First-principles data

crystal & system & theory & remark & ⁴³Ca quadrupolar coupling constant C$_Q$ [MHz] & Voronoi atomic spin population ρ [electrons] \\
\hline
hexagonal GaN & nearest-neighbor Fe$_{\mathrm{Ga}}$–Ca$_{\mathrm{Ga}}$ pair, charge +1, spin 5/2, about Cs symmetry, nucleus: Ca with 4 N at 2.20 to 2.31 Å, part of the defect, 3.2 Å from the atom with the most spin & DD-PBE0 on HSE06 geometries & the ground state is unsure & -3.43 & 0.038 \\